Computed values

- CsRbHfF6 in P3m1: DFT-r2SCAN (remark: doubtful: it includes the strain energy of another functional's geometry) E_form -3.69 eV per atom
- periclase (magnesium oxide), (001)-oriented surface, d_slab = 12.6 Å: r²SCAN+rVV10 theoretical direct band gap 4.239 eV; vs observed: bulk MgO (rock salt, Fm-3m): band gap 7.7 eV
- ordered GaP₀.₄As₀.₆ in Imm2, no. 44: DFT-PBEsol atomic volume 21.6 Å^3/atom
- GeSb₂Se₄ in R3m, no. 160, two-dimensional structure, thickness 1 layer: DFT (LDA) (remark: doubtful) E_vac − E_VBM 5.62 eV
- novgorodovaite (CaCH₂O₃Cl), neutral Cᵢ, 32-atom supercell: DFT-r2SCAN maximum host-atom displacement 0.795 angstrom
- MoPI in P6₃mc, no. 186: r²SCAN+D3(BJ) DOS near E_F (about ±0.2 eV) 0.293 states/eV per atom
- ordered PdSi₀.₅Ge₀.₅ in Pmc2₁, no. 26, (010)-oriented surface, d_slab = 12.3 Å: DFT (LDA) (remark: doubtful: it includes the strain energy of another functional's geometry) specific surface energy 1.93 J/m²
- ordered Sn₀.₁₂₅Si₀.₃₇₅Ge₀.₅ in P4̄3m, no. 215: DFT-r2SCAN a 5.686 angstrom
- NbMo2 in Fmmm: PW91 DOS near E_F (about ±0.2 eV) 0.543 states/eV per atom, average band velocity magnitude at E_F 7.793 10⁵ m/s
- In₂GaAs₃ in I4̄m2, no. 119, (100)-oriented surface, d_slab = 6.3 Å: PBE+D3(BJ) E_vac − E_VBM 4.81 eV
- Mg₂Cu in Fddd, no. 70, (010)-oriented surface, d_slab = 4.5 Å: DFT (LDA) (remark: doubtful) DOS near E_F (about ±0.2 eV) 0.485 states/eV per atom
- TiPtSe₂Te₂ in Pm, no. 6, two-dimensional structure, 2-layer-thick film: rev-vdW-DF2 DOS near E_F (about ±0.2 eV) 0.261 states/eV per atom
- Li₅TaO₅ in C2/m, no. 12, neutral Taᵢ, 33-atom supercell: DFT-r2SCAN highest spin magnetic moment among all atomic sites 0.197 μB
- Sc₂In₃AlN₆, film with its surfaces parallel to the (010) planes, thickness: approx. 10 Å, indexing: ordered cell, substitution: Sb for outermost N: DFT (LDA) work function Φ 4.95 eV
- ZrTaN₂ in P6̄m2, no. 187: DFT-PBE a 3.065 angstrom, lattice parameter c 5.580 angstrom, ρ 10.98 g/cm3, average nearest-neighbor distance 2.232 angstrom, average distance from Zr to its 6 nearest neighbors 2.297 angstrom
- Zr₂N in P4₂/mnm, no. 136: DFT-PBEsol atomic volume 15.7 Å^3/atom
- MnVInB₂ in C2/m, no. 12: DFT-PBE (remark: doubtful) atomic volume 11.1 Å^3/atom
- ordered Hg₀.₅Zn₀.₅S₀.₅Se₀.₅ in P3m1, no. 156, neutral S_Se (next to 4 Zn), vs. pure elements, 32 atoms/cell: DFT-PBE (remark: doubtful: it includes the strain energy of another functional's geometry) energy of formation -0.50 eV
- Sr₃Fe₂O₅ in Immm, no. 71, (010)-oriented surface, d_slab = 5.7 Å: DFT-PBEsol magnetic moment 0.69 μB/atom
- ScVAs₂Br₂ in Pm, no. 6, two-dimensional structure, thickness 1 layer: PET-OMat-S (machine-learned potential) (remark: doubtful: it includes the strain energy of another functional's geometry) E_form -0.72 eV per atom
- ordered LuAl₀.₅Ga₀.₅B₄ in Amm2, no. 38: DFT-r2SCAN (remark: doubtful) DOS near E_F (about ±0.4 eV) 0.111 states/eV per atom
- CsRbFCl in P4mm, neutral Cl vacancy, 32-atom cell: DFT-PBE theoretical largest eigenvalue gap in the neighborhood of the Fermi level 3.939 eV, theoretical E_LUMO − E_HOMO 0.089 eV
- Ta₅As₄ in I4/m, no. 87, (110)-oriented surface, d_slab = 13.8 Å: DFT-PBEsol average nearest-neighbor distance 2.614 angstrom, slab thickness between the outermost nuclei 11.63 angstrom, smallest interatomic separation 2.582 angstrom
- α-ThSi2-type LaSi2 in I41/amd, (100) surface, 10.7 Å film: DFT-PBE DOS near E_F (about ±0.2 eV) 0.474 states/eV per atom